Relaxed structures from a DFT study of In on As's site near the interface of HfO2 on In-terminated InAs(001)

They can include metastable forms and reference structures, such as a clean host or a free molecule. Learned potentials proposed many of the starting structures, and made any amorphous part.

A periodic cell (As39H2Hf42In49O95, charge +3, net moment 1 μB), relaxed in r2SCAN:
227
Lattice="12.2171 0 0 0 12.2171 0 -0.5656 0.4822 28.2393" pbc="T T T"
O 0.828 0.735 0.033
In 5.872 3.206 0.119
In 11.987 2.748 0.196
In 8.63 6.881 0.383
In 9.298 11.883 0.428
In 2.859 0.144 0.642
In 2.77 6.521 0.74
As 7.351 4.874 1.635
As 10.676 7.95 1.6
As 1.206 4.615 1.665
As 10.366 1.6 1.841
As 7.368 10.74 1.758
As 4.577 1.656 1.899
As 4.533 8.029 1.866
As 1.331 10.705 1.988
In 2.891 3.222 3.167
In 8.813 3.283 3.165
In 11.929 6.206 3.155
In 9.041 9.277 3.213
In 12.011 0.118 3.319
In 5.899 6.29 3.291
In 5.95 12.25 3.364
In 2.88 9.271 3.475
As 7.493 1.634 4.795
As 1.369 1.702 4.767
As 10.459 4.641 4.772
As 4.324 4.783 4.801
As 1.275 7.656 4.822
As 7.44 7.813 4.828
As 10.464 10.821 4.851
As 4.428 10.818 4.966
In 5.742 3.021 6.094
In 9.271 6.515 6.084
In 2.818 0.157 6.33
In -0.11 3.225 6.311
In 12.042 9.288 6.312
In 2.81 6.238 6.405
In 8.948 12.319 6.38
In 5.968 9.313 6.455
As 10.617 1.598 7.804
As 4.295 1.725 7.928
As 4.396 7.754 7.906
As 1.388 10.764 7.861
As 1.282 4.759 7.955
As 10.516 7.805 7.953
As 7.473 10.84 7.988
In 6.8 3.995 8.603
In -0.132 12.241 9.398
In 5.826 12.349 9.382
In 2.776 3.251 9.499
In -0.155 6.337 9.509
In 2.893 9.29 9.478
In 8.98 9.284 9.516
In 9.505 2.95 9.674
In 5.736 6.458 9.73
As 7.365 1.869 10.737
As 1.238 1.669 10.927
As 10.455 4.899 11.047
As 10.621 10.731 10.983
As 4.394 10.836 10.988
As 4.177 4.857 11.101
As 1.312 7.887 11.082
As 7.422 7.853 11.125
In 8.906 12.274 12.204
In 5.939 3.412 12.409
In 2.796 12.374 12.413
In 11.959 3.211 12.475
In 8.863 6.311 12.716
In 5.927 9.442 12.677
In 2.698 6.402 12.766
In -0.039 9.418 12.822
As 4.495 1.685 13.671
As 10.172 1.728 13.722
As 7.735 10.833 13.976
As 1.246 4.595 14.104
As 7.325 4.726 14.207
As 10.595 7.659 14.184
As 4.273 8.006 14.202
As 1.48 11.114 14.279
In 5.998 12.38 15.138
In 3.137 3.174 15.289
In 11.739 0.453 15.351
In 5.578 6.164 15.534
In 8.501 2.72 15.551
In 11.498 5.542 15.553
In 9.513 9.287 15.924
In 3.217 9.765 15.985
O 11.076 10.787 16.048
O 10.045 4.137 16.143
O 3.911 4.951 16.066
O 5.138 10.833 16.217
O 6.687 1.732 16.44
O 2.744 1.697 16.618
O -0.137 2.027 16.769
H 8.033 9.371 16.792
O 9.45 1.674 17.181
O 1.563 9.263 17.317
O 10.841 8.373 17.541
O 11.777 5.375 17.694
O 5.607 6.368 17.665
O 8.425 6.567 17.652
Hf 10.707 3.23 17.847
O 4.132 9.07 17.817
Hf -0.236 10.162 17.765
Hf 1.458 1.71 18.026
Hf 3.861 5.312 18.093
Hf 5.689 10.379 18.179
Hf 5.835 1.84 18.291
O 4.686 3.379 18.285
O 0.776 11.955 18.269
Hf 10.222 6.713 18.523
O 7.533 11.413 18.528
O 4.911 12.303 18.488
O 2.272 3.929 18.55
O 10.108 10.885 18.611
O 2.285 6.552 18.704
Hf 9.083 0.499 18.815
Hf 7.073 6.825 19.013
O 6.92 8.903 18.997
Hf 2.583 8.684 19.1
O 0.109 3.093 19.199
O 9.746 4.617 19.154
O 7.562 2.047 19.262
Hf 0.764 5.174 19.451
O 10.029 2.144 19.642
O 2.587 1.291 19.679
O 0.459 9.628 19.683
Hf 8.631 9.973 19.747
O 2.892 10.61 19.747
O 9.022 7.786 19.869
O 11.757 6.886 19.965
O 4.357 5.12 20.059
O 7.229 5.083 20.075
Hf 3.456 3.23 20.244
O 4.337 7.917 20.18
O 5.334 10.465 20.234
Hf 8.463 3.515 20.332
O 5.044 1.918 20.412
Hf 1.227 11.518 20.424
Hf 4.238 12.139 20.453
O 11.722 12.53 20.556
O 8.994 11.863 20.753
O 2.135 4.928 20.997
Hf 11.542 2.381 21.106
O 1.841 7.874 21.117
O 10.223 9.545 21.245
Hf -0.059 8.427 21.279
O -0.294 4.55 21.38
Hf 3.46 6.523 21.427
O 6.875 7.314 21.459
Hf 5.61 8.917 21.495
O 7.671 9.773 21.7
O 1.242 2.537 21.812
O 2.655 12.177 21.833
O 5.807 12.367 21.886
O 9.728 3.236 21.993
O 6.976 3.299 22.025
O 8.876 5.856 22.038
Hf 8.875 7.96 22.016
Hf 10.572 11.519 22.089
O 0.408 10.472 22.169
O 3.734 2.932 22.28
Hf 6.897 5.318 22.327
O 4.995 5.629 22.525
Hf 5.513 1.979 22.589
O 10.854 7.449 22.646
O 11.206 1.169 22.71
Hf 10.564 5.108 22.802
O 4.216 8.081 22.77
Hf 1.416 4.478 22.89
Hf 7.156 11.421 23.139
Hf 2.325 1.467 23.219
O 5.583 10.127 23.221
O 2.733 5.886 23.332
O 9.04 12.27 23.416
O 0.088 5.658 23.829
Hf 9.843 1.962 23.965
O 8.602 8.059 23.976
O 10.847 10.63 24.043
O 4.084 1.072 24.101
O 6.693 1.068 24.078
O 11.117 3.523 24.117
O 1.892 3.168 24.325
O 6.861 5.354 24.345
O 1.028 0.438 24.355
Hf 4.53 6.15 24.445
Hf 0.737 10.601 24.364
Hf 4.267 9.269 24.542
O 9.834 5.741 24.677
O 0.389 8.596 24.686
O 2.752 10.597 24.718
Hf 10.595 7.837 24.803
O 8.393 3.033 24.878
O 7.761 10.541 24.942
O 5.763 7.827 25.053
O 3.201 7.664 25.262
O 10.628 0.963 25.524
O 4.148 4.552 25.464
Hf 9.608 11.21 25.636
Hf 11.594 4.825 25.706
Hf 7.477 8.597 25.703
Hf 7.011 1.829 25.929
Hf 8.256 4.886 25.861
O 9.711 9.144 26.039
O 5.073 10.461 26.031
Hf 3.933 12.266 25.983
Hf 1.356 7.385 26.083
O 1.381 5.356 26.178
Hf 0.324 1.009 26.277
Hf 2.527 3.677 26.293
O 11.532 6.833 26.25
O 0.228 11.118 26.316
O 2.426 1.428 26.547
O 8.21 0.486 26.641
O 0.281 3.135 26.559
O 8.106 6.768 26.599
O 5.275 1.312 26.698
O 6.918 3.648 26.951
O 10.044 4.335 26.965
H 2.928 6.717 27.404
O 1.026 8.454 27.741
O 6.925 8.901 27.656
O 10.088 11.174 27.663
O 3.527 11.479 27.847
O 3.33 4.053 28.022
In -0.392 10.023 28.135
In 5.174 10.091 28.175

A periodic cell (As39H2Hf42In49O95, charge +2, net moment 2 μB), relaxed in r2SCAN:
227
Lattice="12.2171 0 0 0 12.2171 0 -0.5656 0.4822 28.2393" pbc="T T T"
O 0.838 0.734 0.037
In 11.995 2.748 0.209
In 5.888 3.234 0.159
In 8.626 6.879 0.394
In 9.296 11.879 0.438
In 2.862 0.135 0.664
In 2.786 6.51 0.738
As 10.676 7.959 1.595
As 1.218 4.614 1.665
As 7.365 4.882 1.671
As 10.359 1.602 1.844
As 7.368 10.745 1.781
As 4.581 1.657 1.906
As 4.545 8.021 1.864
As 1.329 10.698 1.996
In 11.949 6.227 3.147
In 2.888 3.215 3.188
In 8.837 3.289 3.217
In 9.047 9.265 3.239
In 12.009 0.12 3.324
In 5.914 6.311 3.333
In 5.962 12.273 3.395
In 2.899 9.273 3.476
As 10.503 4.682 4.75
As 1.374 1.685 4.777
As 7.466 1.679 4.842
As 4.319 4.785 4.806
As 1.282 7.67 4.816
As 7.494 7.784 4.867
As 10.457 10.832 4.855
As 4.434 10.817 4.97
In 5.725 3.064 6.214
In 12.089 3.218 6.297
In 9.17 6.323 6.269
In 12.035 9.291 6.306
In 2.827 0.149 6.358
In 8.948 0.126 6.388
In 2.798 6.236 6.407
In 5.986 9.3 6.441
As 10.57 1.652 7.823
As 4.285 1.695 7.928
In 7.27 4.834 7.889
As 4.383 7.766 7.901
As 10.532 7.815 7.925
As 1.356 10.78 7.863
As 1.269 4.754 7.951
As 7.476 10.836 7.985
In -0.172 12.275 9.404
In 5.843 12.364 9.382
In 2.795 3.251 9.472
In -0.18 6.342 9.502
In 2.871 9.305 9.484
In 8.995 9.271 9.502
In 9.258 3.071 9.554
In 5.715 6.415 9.727
As 7.385 1.778 10.787
As 1.247 1.674 10.915
As 10.43 4.87 11.011
As 10.618 10.727 10.99
As 4.405 10.83 10.98
As 4.193 4.822 11.103
As 7.412 7.844 11.107
As 1.318 7.865 11.081
In 8.897 12.274 12.197
In 11.93 3.191 12.439
In 5.962 3.357 12.372
In 2.802 12.369 12.4
In 8.875 6.3 12.681
In 2.719 6.372 12.744
In 5.936 9.429 12.675
In -0.038 9.401 12.805
As 4.489 1.678 13.677
As 10.185 1.702 13.731
As 7.745 10.818 13.986
As 1.226 4.585 14.073
As 7.326 4.707 14.176
As 10.585 7.657 14.18
As 4.278 7.988 14.198
As 1.49 11.096 14.266
In 6.001 12.37 15.133
In 11.769 0.446 15.341
In 3.111 3.171 15.271
In 8.508 2.719 15.534
In 11.498 5.54 15.542
In 5.582 6.137 15.517
In 9.495 9.312 15.891
In 3.222 9.751 15.974
O 10.047 4.138 16.145
O 3.904 4.939 16.062
O 11.077 10.791 16.051
O 5.139 10.828 16.223
O 6.688 1.724 16.441
O 2.735 1.703 16.62
O -0.14 2.02 16.778
H 8.072 9.355 16.855
O 9.441 1.68 17.186
O 1.564 9.262 17.316
O 10.847 8.373 17.544
O 11.779 5.376 17.693
O 5.61 6.356 17.657
O 8.425 6.559 17.654
Hf 10.705 3.228 17.843
O 4.13 9.064 17.818
Hf -0.242 10.153 17.76
Hf 1.455 1.706 18.03
Hf 3.859 5.31 18.083
Hf 5.684 10.377 18.181
Hf 5.837 1.837 18.285
O 4.689 3.379 18.291
O 0.779 11.952 18.277
Hf 10.225 6.717 18.516
O 7.531 11.408 18.53
O 4.91 12.303 18.489
O 2.272 3.929 18.55
O 10.111 10.888 18.615
O 2.285 6.552 18.701
Hf 9.081 0.499 18.812
Hf 7.071 6.819 19.009
O 6.91 8.896 19.009
Hf 2.582 8.684 19.096
O 0.108 3.094 19.203
O 9.746 4.612 19.156
O 7.559 2.044 19.265
Hf 0.763 5.171 19.449
O 10.028 2.138 19.645
O 2.592 1.297 19.682
O 0.46 9.624 19.683
Hf 8.632 9.97 19.742
O 2.892 10.61 19.747
O 9.022 7.786 19.867
O 11.756 6.883 19.967
O 4.358 5.126 20.053
O 7.228 5.081 20.077
Hf 3.464 3.233 20.238
O 4.335 7.919 20.181
O 5.331 10.467 20.238
Hf 8.464 3.513 20.33
O 5.047 1.916 20.415
Hf 1.224 11.511 20.424
Hf 4.236 12.142 20.455
O 11.724 12.53 20.562
O 8.994 11.859 20.753
O 2.137 4.922 20.994
Hf 11.539 2.381 21.108
O 1.839 7.87 21.119
O 10.222 9.543 21.245
Hf -0.06 8.423 21.278
O -0.294 4.55 21.383
Hf 3.46 6.521 21.423
O 6.875 7.311 21.465
Hf 5.612 8.916 21.493
O 7.671 9.773 21.7
O 1.235 2.534 21.821
O 2.651 12.176 21.833
O 5.805 12.366 21.891
O 9.727 3.237 21.994
O 6.976 3.297 22.028
O 8.877 5.856 22.039
Hf 8.874 7.96 22.017
Hf 10.57 11.518 22.089
O 0.406 10.467 22.17
O 3.731 2.929 22.277
Hf 6.899 5.316 22.329
O 4.995 5.622 22.52
Hf 5.511 1.979 22.592
O 10.854 7.447 22.649
O 11.199 1.168 22.711
Hf 10.563 5.106 22.805
O 4.223 8.074 22.771
Hf 1.416 4.476 22.889
Hf 7.154 11.421 23.144
Hf 2.322 1.466 23.221
O 5.583 10.123 23.222
O 2.732 5.887 23.327
O 9.037 12.269 23.416
O 0.088 5.654 23.832
Hf 9.84 1.96 23.971
O 8.602 8.06 23.977
O 10.845 10.631 24.044
O 4.084 1.069 24.1
O 6.694 1.069 24.082
O 11.112 3.521 24.12
O 1.892 3.168 24.325
O 6.86 5.356 24.346
O 1.026 0.436 24.355
Hf 4.53 6.15 24.438
Hf 0.733 10.6 24.368
Hf 4.268 9.267 24.545
O 9.833 5.742 24.679
O 0.387 8.594 24.689
O 2.751 10.593 24.715
Hf 10.594 7.835 24.805
O 8.39 3.033 24.88
O 7.759 10.541 24.947
O 5.763 7.826 25.057
O 3.197 7.663 25.255
O 4.145 4.549 25.448
O 10.629 0.961 25.526
Hf 9.608 11.211 25.643
Hf 11.594 4.821 25.709
Hf 7.477 8.596 25.71
Hf 7.009 1.829 25.937
Hf 8.256 4.884 25.868
O 9.711 9.143 26.041
O 5.068 10.454 26.036
Hf 3.928 12.261 25.986
Hf 1.357 7.382 26.087
O 1.382 5.351 26.181
Hf 0.328 1.009 26.284
Hf 2.534 3.675 26.294
O 11.533 6.83 26.252
O 0.227 11.115 26.317
O 2.427 1.432 26.538
O 8.211 0.487 26.645
O 0.278 3.132 26.561
O 8.103 6.767 26.604
O 5.277 1.294 26.694
O 6.915 3.649 26.957
O 10.041 4.336 26.964
H 2.931 6.721 27.392
O 1.031 8.451 27.741
O 6.93 8.906 27.659
O 10.09 11.177 27.664
O 3.522 11.479 27.848
O 3.352 4.061 28.011
In -0.392 10.018 28.144
In 5.178 10.097 28.189

A periodic cell (As39H2Hf42In49O95, charge +1, net moment 1 μB), relaxed in r2SCAN:
227
Lattice="12.2171 0 0 0 12.2171 0 -0.5656 0.4822 28.2393" pbc="T T T"
O 0.849 0.733 0.041
In 11.998 2.749 0.222
In 5.9 3.25 0.201
In 8.622 6.875 0.404
In 9.285 11.865 0.455
In 2.861 0.119 0.69
In 2.795 6.496 0.74
As 10.669 7.96 1.603
As 1.211 4.612 1.654
As 7.381 4.883 1.705
As 10.344 1.603 1.843
As 7.363 10.73 1.801
As 4.579 1.652 1.911
As 4.56 7.999 1.868
As 1.324 10.686 2.01
In 11.946 6.221 3.148
In 2.876 3.215 3.184
In 11.992 0.118 3.324
In 8.844 3.283 3.277
In 9.026 9.229 3.277
In 5.978 0.072 3.416
In 5.922 6.304 3.384
In 2.914 9.259 3.476
As 1.375 1.668 4.766
As 10.51 4.715 4.768
As 4.3 4.753 4.8
As 1.281 7.672 4.809
As 7.416 1.71 4.89
As 7.542 7.719 4.934
As 10.442 10.835 4.856
As 4.446 10.805 4.966
In 2.812 0.119 6.348
In 5.696 3.125 6.348
In -0.122 3.221 6.274
In 12.041 9.301 6.296
In 8.932 0.147 6.382
In 2.803 6.23 6.39
In 6.006 9.279 6.432
In 9.172 6.217 6.46
As 10.587 1.653 7.811
As 4.228 1.644 7.928
As 1.272 4.754 7.947
In 7.26 4.78 7.892
As 4.374 7.773 7.892
As 10.577 7.851 7.927
As 1.351 10.772 7.866
As 7.479 10.836 7.983
In 5.849 0.163 9.371
In -0.172 12.28 9.396
In 2.787 3.237 9.468
In 9.303 3.161 9.491
In -0.152 6.371 9.498
In 2.888 9.315 9.475
In 9.003 9.266 9.495
In 5.702 6.367 9.679
As 7.418 1.83 10.726
As 1.242 1.669 10.926
As 10.476 4.893 11.027
As 10.613 10.739 10.989
As 4.426 10.835 10.98
As 4.178 4.817 11.107
As 7.4 7.821 11.074
As 1.343 7.881 11.091
In 8.895 12.314 12.163
In 5.973 3.359 12.341
In 11.941 3.201 12.445
In 2.817 12.371 12.392
In 8.878 6.308 12.659
In 2.73 6.374 12.745
In 5.958 9.417 12.656
In -0.037 9.413 12.792
As 4.507 1.682 13.669
As 10.188 1.71 13.73
As 7.759 10.836 13.959
As 1.234 4.592 14.087
As 7.329 4.71 14.162
As 10.583 7.667 14.174
As 4.294 7.992 14.199
As 1.5 11.101 14.262
In 6.013 12.369 15.125
In 11.779 0.451 15.327
In 3.121 3.17 15.261
In 8.508 2.727 15.526
In 11.497 5.549 15.537
In 5.592 6.136 15.514
In 9.482 9.344 15.853
In 3.227 9.753 15.965
O 11.077 10.802 16.049
O 10.048 4.146 16.146
O 3.916 4.935 16.064
O 5.149 10.832 16.224
O 6.688 1.723 16.444
O 2.737 1.708 16.619
O -0.142 2.021 16.779
H 8.082 9.362 16.856
O 9.437 1.69 17.187
O 1.564 9.264 17.315
O 10.848 8.379 17.544
O 11.779 5.383 17.695
O 5.612 6.359 17.66
O 8.425 6.56 17.657
Hf 10.705 3.232 17.84
O 4.13 9.072 17.817
Hf -0.247 10.151 17.753
Hf 1.455 1.708 18.026
Hf 3.861 5.311 18.08
Hf 5.685 10.381 18.179
Hf 5.838 1.836 18.283
O 4.69 3.379 18.295
O 0.781 11.955 18.279
O 2.273 3.933 18.549
Hf 10.227 6.725 18.511
O 7.531 11.413 18.53
O 4.908 12.304 18.491
O 10.111 10.894 18.613
O 2.288 6.555 18.7
Hf 9.081 0.503 18.809
Hf 7.071 6.822 19.01
O 6.911 8.9 19.009
Hf 2.58 8.688 19.092
O 0.108 3.098 19.203
O 9.745 4.613 19.156
O 7.558 2.045 19.267
Hf 0.762 5.174 19.447
O 10.028 2.14 19.646
O 2.593 1.302 19.68
O 0.458 9.627 19.681
Hf 8.633 9.974 19.74
O 2.892 10.611 19.749
O 9.023 7.79 19.867
O 11.755 6.887 19.966
O 4.358 5.129 20.052
O 7.228 5.083 20.077
Hf 3.464 3.234 20.238
O 4.337 7.923 20.179
O 5.332 10.471 20.239
Hf 8.464 3.516 20.329
O 5.046 1.916 20.419
Hf 1.221 11.513 20.42
Hf 4.235 12.144 20.457
O 11.725 12.535 20.564
O 8.997 11.863 20.748
O 2.136 4.925 20.992
Hf 11.538 2.385 21.108
O 1.839 7.874 21.116
O 10.222 9.547 21.244
Hf -0.06 8.428 21.278
O -0.295 4.553 21.383
Hf 3.46 6.525 21.418
O 6.876 7.315 21.464
Hf 5.612 8.919 21.493
O 7.672 9.777 21.7
O 1.234 2.536 21.82
O 2.648 12.18 21.831
O 5.803 12.367 21.896
O 9.725 3.242 21.993
O 6.973 3.299 22.03
O 8.877 5.86 22.039
Hf 8.874 7.965 22.017
Hf 10.568 11.522 22.09
O 0.403 10.468 22.169
O 3.729 2.933 22.278
Hf 6.9 5.317 22.332
O 4.996 5.626 22.515
Hf 5.508 1.98 22.597
O 10.855 7.451 22.648
O 11.197 1.173 22.711
Hf 10.561 5.108 22.807
O 4.222 8.076 22.768
Hf 1.416 4.479 22.887
Hf 2.319 1.468 23.224
O 5.583 10.123 23.224
Hf 7.151 11.425 23.156
O 2.731 5.891 23.32
O 9.033 12.275 23.408
O 0.087 5.654 23.831
Hf 9.839 1.959 23.977
O 8.601 8.062 23.976
O 10.841 10.636 24.045
O 4.081 1.069 24.096
O 6.692 1.07 24.087
O 11.108 3.522 24.12
O 1.887 3.171 24.323
O 6.859 5.355 24.345
O 1.023 0.435 24.355
Hf 4.528 6.151 24.434
Hf 0.727 10.6 24.374
Hf 4.267 9.266 24.548
O 9.831 5.743 24.677
O 0.384 8.593 24.69
O 2.747 10.591 24.714
Hf 10.593 7.833 24.807
O 8.386 3.031 24.88
O 7.761 10.543 24.953
O 5.763 7.824 25.056
O 3.195 7.662 25.249
O 4.14 4.543 25.426
O 10.63 0.96 25.528
Hf 11.592 4.818 25.712
Hf 7.475 8.594 25.716
Hf 9.611 11.212 25.657
Hf 7.008 1.828 25.947
Hf 8.255 4.881 25.877
O 9.711 9.141 26.041
O 5.063 10.447 26.041
Hf 3.921 12.255 25.99
Hf 1.357 7.379 26.092
O 1.381 5.347 26.18
Hf 0.332 1.01 26.292
Hf 2.539 3.674 26.296
O 11.532 6.828 26.253
O 0.219 11.113 26.319
O 2.427 1.437 26.524
O 0.272 3.129 26.561
O 8.1 6.765 26.606
O 8.213 0.486 26.651
O 5.28 1.273 26.691
O 6.912 3.648 26.963
O 10.034 4.337 26.959
H 2.928 6.726 27.383
O 1.033 8.448 27.742
O 6.931 8.903 27.659
O 10.089 11.177 27.67
O 3.509 11.474 27.845
O 3.375 4.076 27.996
In -0.396 10.01 28.16
In 5.177 10.096 28.203

A periodic cell (As39H2Hf42In49O95, charge +2), relaxed in r2SCAN:
227
Lattice="12.2171 0 0 0 12.2171 0 -0.5656 0.4822 28.2393" pbc="T T T"
O 0.818 0.74 0.041
In 11.973 2.75 0.211
In 5.888 3.25 0.178
In 8.616 6.88 0.403
In 9.277 11.868 0.454
In 2.856 0.141 0.659
In 2.78 6.504 0.745
As 10.661 7.966 1.605
As 1.187 4.617 1.655
As 7.366 4.886 1.694
As 7.352 10.752 1.818
As 10.325 1.614 1.852
As 4.574 1.663 1.907
As 4.558 8.001 1.868
As 1.324 10.705 1.995
In 2.859 3.215 3.163
In 11.923 6.224 3.15
In 11.985 0.127 3.307
In 8.822 3.299 3.273
In 9.025 9.247 3.265
In 5.97 0.108 3.432
In 5.913 6.299 3.373
In 2.911 9.274 3.454
As 1.358 1.679 4.759
As 10.476 4.726 4.795
As 4.281 4.756 4.792
As 1.27 7.687 4.788
As 10.431 10.853 4.85
As 7.401 1.763 4.938
As 7.53 7.729 4.922
As 4.438 10.817 4.957
In 2.789 0.114 6.325
In 12.078 3.22 6.275
In 12.042 9.321 6.269
In 8.929 0.161 6.383
In 5.591 3.114 6.379
In 2.763 6.221 6.364
In 6.017 9.308 6.41
In 9.2 6.319 6.461
As 10.592 1.644 7.821
In 7.312 4.735 7.819
As 4.359 7.784 7.834
As 1.259 4.751 7.945
As 10.617 7.883 7.947
As 1.347 10.769 7.856
As 4.188 1.605 7.951
As 7.481 10.842 7.98
In -0.168 12.268 9.405
In 5.85 12.369 9.378
In 9.311 3.143 9.507
In 2.757 3.222 9.463
In -0.147 6.358 9.513
In 2.872 9.315 9.474
In 9.016 9.289 9.486
In 5.584 6.497 9.719
As 7.416 1.819 10.726
As 1.241 1.654 10.94
As 10.481 4.878 11.033
As 7.432 7.787 11.039
As 10.623 10.73 11.002
As 4.422 10.819 10.973
As 4.202 4.785 11.077
As 1.35 7.869 11.094
In 8.895 12.302 12.164
In 5.992 3.344 12.355
In 2.821 12.356 12.403
In 11.939 3.182 12.46
In 5.949 9.397 12.641
In 8.885 6.276 12.674
In 2.74 6.36 12.747
In -0.028 9.4 12.809
As 4.511 1.675 13.668
As 10.182 1.695 13.736
As 7.758 10.805 13.936
As 1.247 4.572 14.083
As 7.33 4.7 14.174
As 10.588 7.65 14.17
As 4.298 7.979 14.194
As 1.501 11.094 14.271
In 6.019 12.35 15.117
In 11.771 0.441 15.343
In 3.135 3.16 15.275
In 8.512 2.715 15.536
In 11.51 5.537 15.541
In 5.596 6.133 15.524
In 9.511 9.297 15.894
In 3.229 9.75 15.974
O 11.086 10.783 16.047
O 10.056 4.136 16.14
O 3.918 4.934 16.062
O 5.15 10.821 16.218
O 6.693 1.704 16.434
O 2.744 1.694 16.621
O -0.134 2.017 16.776
H 8.058 9.369 16.812
O 9.447 1.679 17.184
O 1.567 9.256 17.317
O 10.847 8.368 17.54
O 11.783 5.374 17.693
O 5.614 6.355 17.661
O 8.427 6.56 17.654
Hf 10.71 3.226 17.842
O 4.133 9.063 17.816
Hf -0.236 10.152 17.762
Hf 1.46 1.703 18.029
Hf 3.864 5.304 18.085
Hf 5.689 10.374 18.18
Hf 5.84 1.827 18.279
O 4.695 3.371 18.286
O 0.78 11.948 18.276
O 2.277 3.923 18.549
Hf 10.227 6.712 18.519
O 7.533 11.409 18.528
O 4.908 12.296 18.489
O 10.11 10.881 18.609
O 2.29 6.547 18.702
Hf 9.084 0.496 18.81
Hf 7.075 6.82 19.012
O 6.92 8.897 19
Hf 2.584 8.68 19.098
O 0.111 3.091 19.203
O 9.747 4.61 19.153
O 7.561 2.041 19.259
Hf 0.767 5.168 19.45
O 10.03 2.137 19.644
O 2.593 1.293 19.683
O 0.46 9.621 19.684
Hf 8.634 9.97 19.745
O 2.893 10.605 19.75
O 9.025 7.783 19.87
O 11.758 6.88 19.967
O 4.361 5.119 20.053
O 7.232 5.08 20.078
Hf 3.467 3.226 20.239
O 4.338 7.917 20.182
O 5.334 10.463 20.238
Hf 8.464 3.509 20.328
O 5.05 1.91 20.414
Hf 1.225 11.508 20.428
Hf 4.238 12.136 20.457
O 11.727 12.529 20.563
O 9 11.859 20.746
O 2.139 4.918 20.994
Hf 11.54 2.379 21.109
O 1.84 7.868 21.118
O 10.223 9.542 21.246
Hf -0.059 8.421 21.281
O -0.294 4.548 21.383
Hf 3.461 6.517 21.423
O 6.875 7.311 21.464
Hf 5.611 8.914 21.499
O 7.671 9.774 21.703
O 1.235 2.531 21.822
O 2.652 12.173 21.835
O 5.803 12.361 21.897
O 9.724 3.237 21.992
O 6.975 3.293 22.027
O 8.876 5.858 22.044
Hf 8.874 7.961 22.021
Hf 10.569 11.518 22.092
O 0.404 10.465 22.173
O 3.732 2.924 22.278
Hf 6.899 5.313 22.33
O 4.996 5.62 22.519
Hf 5.511 1.975 22.596
O 11.197 1.169 22.712
O 10.854 7.448 22.651
Hf 10.562 5.105 22.807
O 4.222 8.07 22.773
Hf 1.417 4.473 22.89
Hf 2.32 1.462 23.224
O 5.581 10.119 23.227
Hf 7.149 11.42 23.158
O 2.732 5.884 23.324
O 9.031 12.271 23.406
O 0.087 5.65 23.832
Hf 9.831 1.96 23.969
O 8.6 8.064 23.981
O 10.839 10.633 24.047
O 4.079 1.066 24.104
O 6.691 1.068 24.089
O 11.104 3.52 24.121
O 1.892 3.166 24.327
O 6.857 5.355 24.346
O 1.024 0.436 24.362
Hf 4.53 6.148 24.439
Hf 0.726 10.6 24.375
Hf 4.264 9.264 24.551
O 9.83 5.743 24.68
O 0.384 8.594 24.693
O 2.744 10.589 24.722
Hf 10.592 7.835 24.81
O 8.384 3.032 24.883
O 7.76 10.543 24.956
O 5.761 7.825 25.063
O 3.194 7.658 25.255
O 4.141 4.546 25.444
O 10.621 0.962 25.526
Hf 11.591 4.82 25.711
Hf 7.474 8.596 25.718
Hf 9.609 11.212 25.657
Hf 7.004 1.829 25.947
Hf 8.251 4.884 25.872
O 9.711 9.142 26.047
O 5.063 10.452 26.041
Hf 3.922 12.255 25.99
Hf 1.355 7.381 26.093
O 1.38 5.35 26.18
Hf 0.318 1.013 26.289
Hf 2.531 3.676 26.298
O 11.531 6.828 26.255
O 0.21 11.116 26.321
O 2.419 1.428 26.552
O 0.272 3.132 26.561
O 8.096 6.767 26.611
O 8.205 0.486 26.656
O 5.273 1.284 26.695
O 6.91 3.651 26.963
O 10.034 4.335 26.962
H 2.92 6.723 27.394
O 1.027 8.451 27.747
O 6.93 8.915 27.667
O 10.081 11.179 27.677
O 3.516 11.474 27.854
O 3.355 4.072 28.009
In -0.4 10.015 28.153
In 5.177 10.104 28.202
